Computed values

HgMg2Se5Zn2 (space group No. 160), ε_[11-20] = +2%, uniaxial | PET-OMat-S+D3(BJ) (machine-learned potential) | lowest optical phonon at the zone centre (negative if imaginary) 19.74 cm⁻¹
GePbSi2Sn4 (space group No. 8), -1.5% equibiaxial strain in (001) | PBEsol | density of states within about 0.2 eV of the Fermi level 0.121 states/eV per atom | energy relative to the unstrained cell 3.408 meV/atom | mean in-plane stress, positive in tension -1.271 GPa
RbKAu2SeS (space group Amm2) | SCAN+rVV10 | hole mass (harmonic mean over directions) 0.802 m_e
bromellite (BeO), +2% equibiaxial strain in (10-10) | Tersoff (force field) | energy relative to the unstrained cell 9.202 meV/atom | mean in-plane stress, positive in tension 9.638 GPa